Simulation summary

## pristine iridium (111) substrate, surface Ir atom (bonded to 9 Ir, and to W of the adsorbate; 0.1 Å above the adsorbate-free surface's top heavy atom) beside reacted WOCl4 (split into Cl3OW (on Ir) and Cl (on Ir)), surface concentration Γ = 0.98 nm⁻²
r2SCAN ΔSCF on r2SCAN+rVV10 geometries results
remark: its lab check passed, but had no case like this; other products may be lower
Ir 4f7/2 binding energy (referenced to the Fermi level, calibrated to one measured line): 60.71 eV
Ir 4f7/2 relative binding energy (substrate line set to zero): -0.10 eV
Ir 4f7/2 CLS in the initial-state approximation, relative to the substrate peak: -0.27 eV
screening component of the substrate-referenced iridium 4f7/2 binding-energy shift: 0.17 eV